{"compound": "Np2 O9 P2", "space_group": "Cmce", "method": "r2SCAN+U", "largest sphere-integrated spin magnetisation [Bohr magnetons]": 2.48, "energy by which the best altermagnetic configuration is favored over the best non-altermagnetic one [meV per magnetic atom]": -3.0}
{"compound": "Cl5 Cs2 S1 W1", "space_group": "I4mm", "method": "r2SCAN+U+rVV10", "largest sphere-integrated spin magnetisation [Bohr magnetons]": 0.66}
{"compound": "Fe2 Ge1 La1 N1", "space_group": "Cmcm", "method": "DFT (r2SCAN)", "largest sphere-integrated spin magnetisation [Bohr magnetons]": 2.57, "energy by which the best altermagnetic configuration is favored over the best non-altermagnetic one [meV per magnetic atom]": -97}
{"compound": "Co1 Gd1 Si1", "space_group": "P4/nmm", "method": "DFT (r2SCAN)", "largest sphere-integrated spin magnetisation [Bohr magnetons]": 7.21}